Computed values

Q: What does r²SCAN+rVV10 give for Fd-3m MgAl2O4(100) on Pnma SrRuO3(010) (remark: this method missed its lab check)?
A: The static permittivity of the film along the normal is 7.97.